DFT results

compound  symmetry  system  method  remark  result
Sc4Ir3Ag  R-3m  neutral Sc vacancy (next to 3 Ag, 5 Ir and 6 Sc), 32-atom cell  HSE06  -  DOS within ~0.4 eV of E_F 0.427 states/eV per atom
MoAl5  C2/c  -  LDA  -  DOS within ~0.4 eV of E_F 0.270 states/eV per atom
Ti8Si2C3N  Cm  -  HSE06  -  DOS within ~0.4 eV of E_F 0.322 states/eV per atom; mixing energy relative to Ti4SiN2 and Ti4SiC2 in the Cmcm structure -7.910 meV/atom
Hf3Ir5  Pbam  -  LAK  -  DOS within ~0.4 eV of E_F 0.353 states/eV per atom
La2Au3Cu  Pmm2  Ni substituting for Au (Ni_Au) (next to 3 Au), on 1 of 12 sublattice sites  r2SCAN  -  DOS within ~0.4 eV of E_F 0.668 states/eV per atom
WMoGeSi3  P4/mmm  -  HSE06  -  DOS within ~0.4 eV of E_F 0.073 states/eV per atom
V3Pd4  P6/mmm  neutral O interstitial (O_i), cell size N_atoms = 28  PBEsol  -  DOS within ~0.4 eV of E_F 0.795 states/eV per atom
Y2CS  R-3m  neutral vacant S site (Va_S), cell size N_atoms = 28  PBEsol  -  DOS within ~0.4 eV of E_F 0.214 states/eV per atom
ordered Sr0.75Ca0.25Ag  P4/mmm  Pb substituting for Ag (Pb_Ag), on 1 of 16 sublattice sites  r2SCAN  -  DOS within ~0.4 eV of E_F 0.628 states/eV per atom
θ-Al2Cu  I4/mcm  Ni substituting for Al, 3.12% Ni  HSE06  -  DOS within ~0.4 eV of E_F 0.290 states/eV per atom
HgGeTe  P3m1  neutral vacant Hg site (Va_Hg), cell size N_atoms = 27  r2SCAN+SOC  -  DOS within ~0.4 eV of E_F 0.142 states/eV per atom
Ti10Sn7  P-31m  -  r2SCAN+SOC  -  DOS within ~0.4 eV of E_F 0.817 states/eV per atom
Ti3In  Pm-3n  neutral In-on-Ti antisite (In_Ti), cell size N_atoms = 32  HSE06  -  DOS within ~0.4 eV of E_F 0.892 states/eV per atom
CsNaCd2Sb2  P-3m1  -  PBEsol  -  DOS within ~0.4 eV of E_F 0.134 states/eV per atom
SrLa3Ti4O12  Pmm2  N substituting for O (N_O) (site 2 of 6), on 1 of 24 sublattice sites  HSE12  -  DOS within ~0.4 eV of E_F 0.211 states/eV per atom
MgPd4Zn3  P4/mmm  Pb substituting for Mg, 25% Pb  HSE12  -  DOS within ~0.4 eV of E_F 0.202 states/eV per atom
TiWNiCu  P4mm  -  vdW-DF-cx  doubtful: the average over energy may be far from the value at the Fermi level itself, and can even change the other way  DOS within ~0.4 eV of E_F 0.919 states/eV per atom
ordered W5Ge0.5Si2.5  C2  Cu substituting for Si (Cu_Si) (next to 2 Ge and 8 W), on 1 of 10 sublattice sites  HSE06  -  DOS within ~0.4 eV of E_F 0.383 states/eV per atom
Ti3GaN2  P63/mmc  Zr substituting for Ti (Zr_Ti) (3-fold site), on 1 of 24 sublattice sites  r2SCAN  -  DOS within ~0.4 eV of E_F 0.471 states/eV per atom
La14InSn  P4/mmm  neutral La vacancy (site 4 of 5), 32-atom cell  HSE06  -  DOS within ~0.4 eV of E_F 1.124 states/eV per atom
Ba2Al4Si3Ge  P-4m2  neutral vacant Si site (Va_Si) (5-fold site), cell size N_atoms = 30  HSE06  -  DOS within ~0.4 eV of E_F 0.313 states/eV per atom
MoVS3Se  Pmm2  P substituting for S (P_S) (site 2 of 3), on 1 of 12 sublattice sites  HISS  -  DOS within ~0.4 eV of E_F 0.280 states/eV per atom
tau4-FeAl3Si2  Pbcn  Co substituting for Fe (Co_Fe), on 1 of 4 sublattice sites  PBEsol  -  DOS within ~0.4 eV of E_F 0.244 states/eV per atom
Si2CGe  Cmm2  neutral vacant Ge site (Va_Ge) (site 2 of 2), cell size N_atoms = 32  LDA  -  DOS within ~0.4 eV of E_F 0.158 states/eV per atom
Ca2ScAg3  P4/mmm  Pd substituting for Ag (Pd_Ag) (13-fold site), 16.7% Pd doping  HLE17  doubtful: the k-mesh, or the interpolation on it, may be too coarse  DOS within ~0.4 eV of E_F 0.798 states/eV per atom
Ga6N5Sb  Pm  -  rev-vdW-DF2  -  DOS within ~0.4 eV of E_F 0.118 states/eV per atom
TaCr3Al2C2  P3m1  neutral vacant C site (Va_C) (next to 3 Cr and 3 Ta), cell size N_atoms = 32  HISS  -  DOS within ~0.4 eV of E_F 0.256 states/eV per atom
Au3In4  C2/m  -  r2SCAN  -  DOS within ~0.4 eV of E_F 0.353 states/eV per atom
IrCu2Al4  Cmmm  -  vdW-DF3-opt2  -  DOS within ~0.4 eV of E_F 0.227 states/eV per atom
MgTi4O8  I-4m2  neutral Ti self-interstitial (Ti_i), cell size N_atoms = 26  PBEsol+U  doubtful: a missing or small moment may come from starting with too little spin, or none  DOS within ~0.4 eV of E_F 0.287 states/eV per atom
Zr2Zn3Ga3  Pmmm  Si substituting for Ga (next to 2 Ga, 6 Zn and 4 Zr), 1 in 12  HSE06  -  DOS within ~0.4 eV of E_F 0.222 states/eV per atom
Sr2CaTaO6  P21/c  -  PBEsol  -  DOS within ~0.4 eV of E_F 0.992 states/eV per atom